Simulation summary

amorphous oxide with a metal composition of In:Ga:Zn = 2:1:3, In atom (bonded to 5 O; 3.34 Å from the defect) at interstitial H (charge -1; as H on metal; nearest metals Zn at 1.7 Å, Ga at 1.8 Å, In at 2.6 Å, Ga at 3.0 Å and Zn at 3.0 Å) by HSE06 on r²SCAN geometries (remark: such values missed their lab check, which had only other elements; a learned potential made the glass; usually not the lowest form at this charge) -> nuclear quadrupole interaction constant C_Q(¹¹⁵In) 230 MHz
amorphous InGaZnO₄, In atom (bonded to 5 O and 1 H; to 6 O without the defect; 2.25 Å from the defect) at an O vacancy with one H 3.4 Å away (charge -1; as H on metal; the missing O was bonded to 3 In and 1 Ga; the metals nearest to the vacant site are Ga at 1.5 Å, Zn at 1.9 Å, Ga at 2.2 Å, Zn at 3.2 Å and Ga at 3.3 Å) by LAK on r²SCAN geometries (remark: such values missed their lab check, which had only other elements; a learned potential made the glass; metals trap two of the electrons, and in HSE06 such forms are almost never as stable as charge +1) -> nuclear quadrupole interaction constant C_Q(¹¹⁵In) 84 MHz
amorphous In-Ga-O with In:Ga = 3:1, In atom (bonded to 4 O; 3.67 Å from the defect) at an O vacancy (charge 0; the missing O was bonded to 3 In and 1 Ga; nearest metals In at 1.7 Å, In at 2.0 Å, Ga at 2.4 Å, In at 2.7 Å and In at 3.6 Å) by LAK on r²SCAN geometries (remark: such values missed their lab check, which had only other elements; a learned potential made the glass) -> nuclear quadrupole interaction constant C_Q(¹¹⁵In) 197 MHz
amorphous oxide with a metal composition of In:Ga:Zn = 3:2:1, In atom (bonded to 6 O at 2.04 to 2.44 Å), quenched, defect-free, sample ID 7 by HSE06 on r²SCAN geometries (remark: such values missed their lab check, which had only other elements; a learned potential made the glass) -> nuclear quadrupole interaction constant C_Q(¹¹⁵In) -343 MHz
amorphous oxide with a metal composition of In:Ga:Zn = 4:1:1, In atom (bonded to 6 O; 3.75 Å from the defect) at interstitial H (charge -1; as H on metal; nearest metals In at 1.8 Å, In at 3.1 Å, In at 3.4 Å, In at 3.5 Å and In at 3.5 Å) by DFT (r2SCAN) (remark: such values missed their lab check, which had only other elements; a learned potential made the glass; usually not the lowest form at this charge) -> nuclear quadrupole interaction constant C_Q(¹¹⁵In) -124 MHz, electric field gradient asymmetry parameter 0.68
amorphous In₂O₃, In atom (with a share of the trapped electrons; neighbours O at 2.09, 2.13, 2.27 and 2.29 Å; nearest metal In at 2.82 Å; 2.5 Å from the defect) at interstitial H (charge -1; as a hydroxyl; nearest metals In at 2.5 Å, In at 2.6 Å, In at 2.8 Å, In at 2.9 Å and In at 3.3 Å) by HSE06 on r²SCAN geometries (remark: such values missed their lab check, which had only other elements; a learned potential made the glass; it may ionize in a larger cell; metals trap two of the electrons, and in HSE06 such forms are almost never as stable as charge +1) -> nuclear quadrupole interaction constant C_Q(¹¹⁵In) 158 MHz, electric field gradient asymmetry parameter 0.69
amorphous In-Ga-O with In:Ga = 1:5, In atom (bonded to 5 O; 3.10 Å from the defect) at interstitial H (charge -1; as H on metal; nearest metals Ga at 1.6 Å, In at 2.3 Å, Ga at 3.0 Å, In at 3.1 Å and Ga at 3.2 Å) by LAK on r²SCAN geometries (remark: such values missed their lab check, which had only other elements; a learned potential made the glass; usually not the lowest form at this charge) -> nuclear quadrupole interaction constant C_Q(¹¹⁵In) -170 MHz
amorphous In-Ga-O with In:Ga = 1:1, In atom (bonded to 6 O; 3.91 Å from the defect) at an O vacancy (charge 0; the missing O was bonded to 3 In and 1 Ga; nearest metals In at 1.7 Å, Ga at 1.8 Å, In at 2.2 Å, In at 2.6 Å and Ga at 3.0 Å) by DFT (r2SCAN) (remark: such values missed their lab check, which had only other elements; a learned potential made the glass) -> nuclear quadrupole interaction constant C_Q(¹¹⁵In) 249 MHz, electric field gradient asymmetry parameter 0.30
amorphous oxide with a metal composition of In:Ga:Zn = 3:1:1, In atom (bonded to 5 O; 2.98 Å from the defect) at interstitial H (charge -1; as a hydroxyl; nearest metals In at 2.4 Å, In at 2.7 Å, In at 2.7 Å, In at 3.0 Å and Ga at 3.2 Å) by DFT (r2SCAN) (remark: such values missed their lab check, which had only other elements; a learned potential made the glass; the structure isn't a minimum in HSE06; it may ionize in a larger cell; metals trap two of the electrons, and in HSE06 such forms are almost never as stable as charge +1) -> nuclear quadrupole interaction constant C_Q(¹¹⁵In) 212 MHz, electric field gradient asymmetry parameter 0.23
amorphous oxide with a metal composition of In:Ga:Zn = 2:3:1, In atom (bonded to 6 O; 3.87 Å from the defect) at an O vacancy with one H 2.9 Å away (charge -1; as H on metal; the missing O was bonded to 1 In and 2 Ga; the metals nearest to the vacant site are Ga at 1.4 Å, Ga at 1.6 Å, In at 2.2 Å, Ga at 2.8 Å and Ga at 3.5 Å) by DFT (r2SCAN) (remark: such values missed their lab check, which had only other elements; a learned potential made the glass; metals trap two of the electrons, and in HSE06 such forms are almost never as stable as charge +1) -> nuclear quadrupole interaction constant C_Q(¹¹⁵In) 299 MHz, electric field gradient asymmetry parameter 0.65
amorphous oxide with a metal composition of In:Ga:Zn = 2:1:2, In atom (bonded to 6 O; to 5 O without the defect; 3.92 Å from the defect) at an O vacancy (charge 0; the missing O was bonded to 2 In and 1 Zn; nearest metals In at 1.9 Å, Zn at 2.3 Å, Zn at 2.6 Å, In at 2.7 Å and Zn at 3.2 Å) by HSE06 on r²SCAN geometries (remark: such values missed their lab check, which had only other elements; a learned potential made the glass; it may ionize in a larger cell) -> nuclear quadrupole interaction constant C_Q(¹¹⁵In) 215 MHz
amorphous In-Zn-O with In:Zn = 2:1, In atom (bonded to 6 O; 4.00 Å from the defect) at interstitial H (charge +1; as a hydroxyl; nearest metals Zn at 2.4 Å, In at 2.5 Å, In at 2.6 Å, In at 2.7 Å and Zn at 2.8 Å) by LAK on r²SCAN geometries (remark: such values missed their lab check, which had only other elements; a learned potential made the glass) -> nuclear quadrupole interaction constant C_Q(¹¹⁵In) 140 MHz
amorphous In-Ga-O with In:Ga = 2:1, In atom (bonded to 6 O; 2.67 Å from the defect) at an O vacancy holding one H (charge +1; as H on metal; the missing O was bonded to 2 In and 1 Ga; nearest metals Ga at 1.9 Å, In at 2.1 Å, In at 2.7 Å, In at 3.3 Å and In at 3.5 Å) by HSE06 on r²SCAN geometries (remark: such values missed their lab check, which had only other elements; a learned potential made the glass) -> nuclear quadrupole interaction constant C_Q(¹¹⁵In) -322 MHz
amorphous In-Zn-O with In:Zn = 1:1, In atom (bonded to 6 O; 3.41 Å from the defect) at interstitial H (charge -1; as a hydroxyl; nearest metals In at 2.6 Å, In at 2.7 Å, In at 3.2 Å, In at 3.2 Å and In at 3.4 Å) by LAK on r²SCAN geometries (remark: such values missed their lab check, which had only other elements; a learned potential made the glass; it may ionize in a larger cell; metals trap two of the electrons, and in HSE06 such forms are almost never as stable as charge +1) -> nuclear quadrupole interaction constant C_Q(¹¹⁵In) -86 MHz
amorphous In-Ga-O with In:Ga = 1:2, In atom (bonded to 4 O at 2.04 to 2.16 Å), quenched, defect-free, sample ID 4 by DFT (r2SCAN) (remark: such values missed their lab check, which had only other elements; a learned potential made the glass) -> nuclear quadrupole interaction constant C_Q(¹¹⁵In) -209 MHz, electric field gradient asymmetry parameter 0.36
amorphous oxide with a metal composition of In:Ga:Zn = 10:1:1, In atom (bonded to 6 O; 2.69 Å from the defect) at an O vacancy (charge +2; the missing O was bonded to 4 In; nearest metals In at 2.2 Å, In at 2.4 Å, In at 2.7 Å, In at 2.8 Å and In at 3.5 Å) by DFT (r2SCAN) (remark: such values missed their lab check, which had only other elements; a learned potential made the glass) -> nuclear quadrupole interaction constant C_Q(¹¹⁵In) -132 MHz, electric field gradient asymmetry parameter 0.51